First-principles data

1. Fe4Co2SiGe (Pmn21), 2 + 2 superlattice: DFT (LDA) density of states within about 0.4 eV of the Fermi level 0.767 states/eV per atom, spin polarisation near the Fermi level -11.33 %, largest spin moment on one atom 2.566 μB
2. TiCo$_{2}$Al$_{2}$ intermetallic (R3m, no. 160): optPBE-vdW density of states within about 0.4 eV of the Fermi level 0.994 states/eV per atom, spin polarisation near the Fermi level -14.37 %, largest spin moment on one atom 0.670 μB